We ran r²SCAN on Rh2Ir3Pt3 (space group C222) and found that its mean separation ⟨d⟩ between iridium and its 12 closest neighbors is 2.732 angstrom. When Ir2Pt2Ni (space group C2/m) is calculated with GGA-PBEsol, the mean separation ⟨d⟩ between iridium and its 12 closest neighbors is 2.705 angstrom and the mean separation ⟨d⟩ between platinum and its 12 closest neighbors is 2.713 angstrom. When CrIr2Ru3 (space group Amm2) is calculated with r²SCAN, the mean separation ⟨d⟩ between iridium and its 12 closest neighbors is 2.671 angstrom. We ran r²SCAN on CrZn4Ir4 (space group Cm) and found that its mean separation ⟨d⟩ between iridium and its 12 closest neighbors is 2.697 angstrom and its mean separation ⟨d⟩ between zinc and its 12 closest neighbors is 2.702 angstrom. We ran GGA-PBEsol on Ru4IrRhCo8 (space group Pm) and found that its mean separation ⟨d⟩ between iridium and its 12 closest neighbors is 2.607 angstrom and its mean separation ⟨d⟩ between rhodium and its 12 closest neighbors is 2.610 angstrom. We ran r²SCAN on CrIr4Ru (space group Amm2) and found that its mean separation ⟨d⟩ between iridium and its 12 closest neighbors is 2.687 angstrom.